Simulation summary

compound, case, method, remark, number of free electrons per dopant
zirconium-doped Zn2SnO4 (P4122) with Zr substituting on 3.12% of Zn sites (7.7×10²⁰ cm⁻³), "neutral dopant in a periodic supercell, site coordinated by 6 O, undoped r2SCAN lattice parameters, site symmetry 2, without SOC", r2SCAN meta-GGA, "not checked against measurements; another form is close in energy, and other methods may prefer it", 2
"Hf-doped Zn2SnO4 (P4122), 6.25% Hf_Zn, 1.5×10²¹ cm⁻³", "neutral dopant in a periodic supercell, site coordinated by 6 O, undoped r2SCAN lattice parameters, site symmetry 2, without SOC", TASK on r2SCAN geometries, "not checked against measurements; another form is close in energy, and other methods may prefer it", 2
"c-BN:Ge (F-43m) with Ge_B on 1.56% of B sites, 1.3×10²¹ cm⁻³", "periodic dopants in the neutral charge state, lattice vectors of the r2SCAN-relaxed undoped host, spin-orbit effects omitted", LAK on r2SCAN geometries, not checked against measurements, 1
GaSb (F-43m) with a substitutional silicon concentration of 1.1×10²¹ cm⁻³ (6.25% of the gallium sublattice), "neutral dopants in a periodic supercell, lattice constants fixed at the undoped r2SCAN+rVV10 values, without SOC", TASK on r2SCAN geometries, not checked against measurements, 1
"Ce-substituted InGaZnO4 (R3m, 11.1% of the In sublattice, 1.4×10²¹ cm⁻³)", "non-SOC calculation, crystal with distinct Ga and Zn layers, ordered array of charge-neutral dopants, undoped lattice constants from r2SCAN", TASK on r2SCAN geometries, "not checked against measurements; one dopant per cell can't show mixed charge states; dopant states pin the Fermi level, so the carrier count is an estimate", 0.31
BAs (F-43m) with a substitutional germanium concentration of 1.1×10²¹ cm⁻³ (3.12% of the boron sublattice), "periodic dopants in the neutral charge state, lattice vectors of the r2SCAN-relaxed undoped host, spin-orbit effects omitted", TASK on r2SCAN geometries, not checked against measurements, 1
wurtzite CdS (P63mc) with Br on 2.78% of the S sites (5.5×10²⁰ cm⁻³), "periodic array of neutral dopants, at the undoped r2SCAN+rVV10 lattice, no spin-orbit coupling", r2SCAN meta-GGA, not checked against measurements, 1
"rutile GeO2:F (P42/mnm) with F_O on 2.08% of O sites, 1.5×10²¹ cm⁻³", "periodic dopants in the neutral charge state, lattice vectors of the r2SCAN-relaxed undoped host, spin-orbit effects omitted", LAK on r2SCAN geometries, not checked against measurements, 1
BAs (F-43m) with a substitutional carbon concentration of 2.3×10²¹ cm⁻³ (6.25% of the boron sublattice), "periodic dopants in the neutral charge state, lattice vectors of the r2SCAN-relaxed undoped host, spin-orbit effects omitted", TASK on r2SCAN geometries, not checked against measurements, 1
heavily doped ZnSe (F-43m) with 1.56% substitution of Zn by Ga ([Ga] = 3.4×10²⁰ cm⁻³), "periodic dopants in the neutral charge state, lattice vectors of the r2SCAN-relaxed undoped host, spin-orbit effects omitted", r2SCAN meta-GGA, not checked against measurements; one dopant per cell can't show mixed charge states, 1
BAs (F-43m) with a substitutional sulfur concentration of 2.3×10²¹ cm⁻³ (6.25% of the arsenic sublattice), "periodic dopants in the neutral charge state, lattice vectors of the r2SCAN-relaxed undoped host, spin-orbit effects omitted", LAK on r2SCAN geometries, not checked against measurements, 1
Ia-3 In2O3 with 4.8×10²⁰ Zr atoms/cm³ occupying 1.56% of the In positions, "neutral dopant in a periodic supercell, site coordinated by 6 O, undoped r2SCAN lattice parameters, site symmetry 2, without SOC", TASK on r2SCAN geometries, "not checked against measurements; another form is close in energy, and other methods may prefer it", 1
"MgZnO2 (Pmc2₁) with Sb replacing 3.12% of the Mg atoms, a dopant density of 6.6×10²⁰ cm⁻³", "non-SOC calculation, ordered alloy host at its undoped r2SCAN lattice constants, periodic neutral impurity array", TASK on r2SCAN geometries, not checked against measurements; one dopant per cell can't show mixed charge states, 1
heavily doped AlP (F-43m) with 3.12% substitution of P by Se ([Se] = 7.6×10²⁰ cm⁻³), "periodic dopants in the neutral charge state, lattice vectors of the r2SCAN-relaxed undoped host, spin-orbit effects omitted", LAK on r2SCAN geometries, not checked against measurements, 1
heavily cerium-doped In2O3 (Ia-3) with 6.25% indium-site substitution (1.9×10²¹ cm⁻³), "neutral dopant in a periodic supercell, site coordinated by 6 O, undoped r2SCAN lattice parameters, site symmetry 2, without SOC", r2SCAN meta-GGA, "not checked against measurements; another form is close in energy, and other methods may prefer it; one dopant per cell can't show mixed charge states; dopant states pin the Fermi level, so the carrier count is an estimate", 0.35
"α-Ga2O3:Si (R-3c) with Si_Ga on 3.12% of Ga sites, 1.3×10²¹ cm⁻³", "periodic dopants in the neutral charge state, lattice vectors of the r2SCAN-relaxed undoped host, spin-orbit effects omitted", TASK on r2SCAN geometries, not checked against measurements, 1
"Sb-doped Zn2SnO4 (P4122), 12.5% Sb_Sn, 1.5×10²¹ cm⁻³", "periodic dopants in the neutral charge state, lattice vectors of the r2SCAN-relaxed undoped host, spin-orbit effects omitted", LAK on r2SCAN geometries, not checked against measurements, 1